Crystal  Space group  System  expt.  Functional  Remark  Theoretical smallest direct gap [eV]
LaInTeSe  Pm, no. 6  -  -  M06-HF  -  4.776
Ga<sub>2</sub>Se<sub>3</sub>  Pnma, no. 62  using the Sb<sub>2</sub>Se<sub>3</sub> cell parameters  unstrained Ga2Se3 (α, sphalerite, F-43m): smallest direct gap = 2.1 eV  LDA  -  0.701
HgIn<sub>4</sub>P<sub>4</sub>Se  R3m, no. 160  -  -  LDA  doubtful: the gap is so narrow that the bands may be crossed or inverted  0.060
Ga<sub>8</sub>Se<sub>5</sub>S<sub>3</sub>  P3m1, no. 156  at 2 gigapascals  -  GW (G0W0 from r2SCAN)  -  2.320
Cd4Se3Te  R3m  -  -  EV93  -  0.700
CH8N4O4Te  P-1  +2% biaxial strain in the (100) plane, other dimensions held  -  RS-DDH  -  6.378
CaHfN<sub>2</sub>O<sub>8</sub>  P-3, no. 147  -  -  r²SCAN  -  4.319
2H-GaS  -  -  smallest direct gap = 2.83 eV (single crystal, 298 K, E0 reflection peak at zone centre, possibly excitonic, same for both polarizations)  HSE06+D3  -  2.812